Calculated properties

decomposition of surface-bound BCl$_3$ to surface-bound BCl$_2$ and chlorine adatom on Mo(111) by harmonic transition-state theory on r²SCAN+rVV10//rev-vdW-DF2 (remark: the same calculation in rev-vdW-DF2 missed its lab check on barriers) → base-10 logarithm of the forward reaction rate constant in s⁻¹ at 200 °C 12.2, base-10 logarithm of the forward reaction rate constant in s⁻¹ at 300 °C 12.3, base-10 logarithm of the forward reaction rate constant in s⁻¹ at 400 °C 12.4, log10 of the reverse reaction rate per site in s⁻¹ at unit coverages and 300 °C 6.9, common logarithm of the reaction probability per molecule striking the surface from the gas at 300 °C 0.0